DFT results

transition-state theory on optB88-vdW//r2SCAN+rVV10 predicts that the reaction HfI4 → HfI3* + I* at a full inhibitor layer of (dimethylamino)trimethylsilane (bound by SiMe3(NMe2) → SiC5H14N* + ½ H2; 1.9 per nm²) on clean Ru(0001) (at a gas pressure of 10 Pa, in a 1.57 nm² simulation cell) (remark: not checked against measurements; from a constrained structure, not a true saddle; other bonds change too; the inhibitors move aside, over an unknown barrier; the top may be a constrained point on the way into the layer; with estimated vibrations) has a log10 of the reverse rate constant in s⁻¹ (250 °C) of -10.5.